First-principles data

Calculations on the point defect W_Ta in TaLu₂LaO₇ [Cmcm, #63] (1/4 substitution) with HISS yield a calculated energy separation between the highest filled and lowest empty states of 2.794 eV, a net spin magnetization integrated over the cell of 1 Bohr magnetons and a largest on-site spin moment of 0.550 Bohr magnetons. With DFT (LDA), we obtain for the point defect F_O (site 3 of 7) in Mo₂K₂O₇ [P1̄, #2] (1/28 substitution) a calculated energy separation between the highest filled and lowest empty states of 0.716 eV. Calculations on the point defect Co_Au in Zn₂Au₂Ba₃As₄ [P3̄m1, #164] (1/6 substitution) with DFT (r2SCAN) yield a calculated energy separation between the highest filled and lowest empty states of 0.038 eV. Calculations on the point defect Fe_As in CdAs₂ [I4₁22, #98] (1/16 substitution) with SOGGA yield a calculated energy separation between the highest filled and lowest empty states of 0.145 eV. Calculations on IrAl3 [P42/mnm] with hybrid DFT (HSE06) yield a calculated energy separation between the highest filled and lowest empty states of 0.068 eV. Calculations on the point defect Mg_Na⁰ in Bi₂Mg₂NaK [P4mm, #99] (supercell size: 24 atoms) with hybrid DFT (HSE06) yield a calculated energy separation between the highest filled and lowest empty states of 0.000 eV. With rVV10, we obtain for the point defect Ru_Sn in SnSb₂Te₄ [R3̄m, #166] (1/4 substitution) a calculated energy separation between the highest filled and lowest empty states of 0.124 eV. With hybrid DFT (HSE06), we obtain for the point defect In_Cd in chalcopyrite SnCdAs₂ (1/8 substitution) a calculated energy separation between the highest filled and lowest empty states of 0.000 eV. Calculations on the point defect V_In⁰ (next to 4 P) in Al₃In₂P₂Sb₃ [Cm, #8] (supercell size: 30 atoms) with PBEsol+SOC (remark: doubtful: the moment doesn't fit the electron count, so bands are partly filled on this k-mesh) yield a calculated energy separation between the highest filled and lowest empty states of 0.000 eV. With r2SCAN+D3(BJ), we obtain for the point defect Sb_Se (4-fold site) in Ag₂ThRb₂Se₄ [C2/m, #12] (dopant: Sb, 25%) a calculated energy separation between the highest filled and lowest empty states of 0.000 eV. With hybrid DFT (HSE06), we obtain for the point defect Cl_Te in PdPtTe₂Se₂ [P2₁/c, #14] (1/8 substitution) a calculated energy separation between the highest filled and lowest empty states of 0.000 eV. Calculations on the point defect Pb_In (next to 3 As and 1 Sb) in Ga₄In₄As₅Sb₃ [Amm2, #38] (dopant: Pb, 25%) with DFT (LDA) yield a calculated energy separation between the highest filled and lowest empty states of 0.000 eV. With hybrid DFT (HSE06), we obtain for the point defect V_Ga⁰ (site 2 of 5) in Al₃Ga₅P₅As₃ [P1, #1] (supercell size: 32 atoms) (remark: doubtful: a missing or small moment may come from starting with too little spin, or none) a calculated energy separation between the highest filled and lowest empty states of 0.000 eV, a net spin magnetization integrated over the cell of 0.000 Bohr magnetons and a largest on-site spin moment of 0.000 Bohr magnetons. With HSE06+D3(BJ), we obtain for the point defect Mo_Te⁰ (site 3 of 3) in MoW₃S₅Te₃ [Cm, #8] (supercell size: 24 atoms) a calculated energy separation between the highest filled and lowest empty states of 0.592 eV, a net spin magnetization integrated over the cell of 2 Bohr magnetons and a largest on-site spin moment of 1.888 Bohr magnetons. Calculations on the point defect In_Mg in Ga₂MgCa [Fm3̄m, #225] (1/8 substitution) with DFT (LDA) yield a calculated energy separation between the highest filled and lowest empty states of 0.000 eV. With DFT (PBEsol), we obtain for the point defect P_O in cubic Y₂O₃ [Ia3̄, #206] (1/24 substitution) a calculated energy separation between the highest filled and lowest empty states of 0.594 eV. Calculations on Bi₈Se₅Cl [Cm, #8] (dopants on nearby sites) with GAM yield a calculated energy separation between the highest filled and lowest empty states of 0.000 eV. Calculations on the point defect N_S (site 2 of 5) in Mo₃S₅Se [P3m1, #156] (1/20 substitution) with hybrid DFT (HSE06) yield a calculated energy separation between the highest filled and lowest empty states of 0.000 eV. Calculations on the point defect V_Mg⁰ in AuMgRbTe₂ [C2/m, #12] (supercell size: 30 atoms) with hybrid DFT (HSE06) yield a calculated energy separation between the highest filled and lowest empty states of 1.548 eV. Calculations on the point defect Sb_Mg in MoSc₂MgO₆ [R3, #146] (1/4 substitution) with hybrid DFT (HSE06) yield a calculated energy separation between the highest filled and lowest empty states of 1.439 eV, a net spin magnetization integrated over the cell of 9 Bohr magnetons and a largest on-site spin moment of 1.867 Bohr magnetons. With hybrid DFT (HSE06), we obtain for a neutral Se-on-Sn antisite in a sheet of Pd5SnSe2 (32-atom cell) a calculated energy separation between the highest filled and lowest empty states of 0.000 eV. With DFT (PBEsol), we obtain for the point defect O_F in tetragonal MgF₂ (dopant: O, 12.5%) a calculated energy separation between the highest filled and lowest empty states of 0.834 eV. Calculations on the point defect As_S (site 3 of 3) in Cd₆S₅Se [Pmmm, #47] (1/20 substitution) with SG4 yield a calculated energy separation between the highest filled and lowest empty states of 0.000 eV. Calculations on AlIn₃As₂Sb₂ [R3m, #160] with SOGGA yield a calculated energy separation between the highest filled and lowest empty states of 0.000 eV.